Simulation summary

According to r2SCAN, hexagonal CaPd5 [P6/mmm] has a ρ of 8.85 g/cm3, an E_hull (compound itself excluded from the hull) of 8 meV/atom, an atomisation energy per atom of 4.14 eV atom⁻¹ and a DOS at EF of 0.89 per eV per atom.
At the r2SCAN level, cubic Ga2NSc6 [Fm-3m] shows a ρ of 4.16 g/cm3, an E_hull (compound itself excluded from the hull) of 67 meV/atom, an atomisation energy per atom of 4.68 eV atom⁻¹ and a DOS at EF of 0.88 per eV per atom.
At the r2SCAN level, orthorhombic BO6V3 [Pnma] shows a ρ of 4.56 g/cm3, an E_hull (compound itself excluded from the hull) of -22 meV/atom and an atomisation energy per atom of 6.39 eV atom⁻¹.
At the r2SCAN level, Nb2Sn [I4/mmm] shows a ρ of 8.81 g/cm3, an E_hull (compound itself excluded from the hull) of 16 meV/atom, an atomisation energy per atom of 5.57 eV atom⁻¹ and a DOS at EF of 0.42 per eV per atom.
At the r2SCAN level, orthorhombic TeY2Zn [Cmcm] shows a ρ of 5.78 g/cm3, an E_hull (compound itself excluded from the hull) of 22 meV/atom, an atomisation energy per atom of 3.97 eV atom⁻¹ and a DOS at EF of 0.63 per eV per atom.
At the r2SCAN level, hexagonal Sc3Si3Zr2 [P63/mcm] shows a ρ of 4.24 g/cm3, an E_hull (compound itself excluded from the hull) of 50 meV/atom, an atomisation energy per atom of 5.48 eV atom⁻¹ and a DOS at EF of 0.84 per eV per atom.
According to r2SCAN, La2Zn5Ga3 [Ibam] has a ρ of 6.96 g/cm3, an E_hull (compound itself excluded from the hull) of 0 meV/atom, an atomisation energy per atom of 2.92 eV atom⁻¹ and a DOS at EF of 0.28 per eV per atom.
At the r2SCAN level, orthorhombic B4CrTm [Pbam] (non-spin-polarized) shows a ρ of 7.75 g/cm3.
According to r2SCAN, orthorhombic InNi5Sc12 [Immm] has a ρ of 4.44 g/cm3, an E_hull (compound itself excluded from the hull) of -5 meV/atom, an atomisation energy per atom of 4.47 eV atom⁻¹ and a DOS at EF of 0.93 per eV per atom.
At the r2SCAN+rVV10 level, tetragonal AgCu2TaTe4 [I-4] (non-spin-polarized) shows a ρ of 6.85 g/cm3 and an atomisation energy per atom of 3.79 eV atom⁻¹.
At the rev-vdW-DF2 level, trigonal STeZr [P3m1] shows a ρ of 5.27 g/cm3 and an E_hull (compound itself excluded from the hull) of 31 meV/atom.
At the r2SCAN+U level, tetragonal FeIrO4 [I41md] shows a ρ of 8.17 g/cm3, an E_hull (compound itself excluded from the hull) of 8 meV/atom and a DOS at EF of 0.16 per eV per atom.